r2SCAN meta-GGA run on Pca2₁ ZrO2 with 3.12% Be on cation sites, compensated by vacancies on 1.56% of O sites, (001) film at +2% biaxial strain, one quasi-random Zr31BeO63 cell, uniform polarization reversal with oxygen crossing the cation planes, through Pbcm (remark: the same calculation in r2SCAN+rVV10 missed its lab check; real films switch at far lower fields) finished: intrinsic coercive field from max. dE/dP along the path, forward switching = 21.6 MV/cm, backward intrinsic coercive field (maximum-slope estimate from the switching path) = 13.5 MV/cm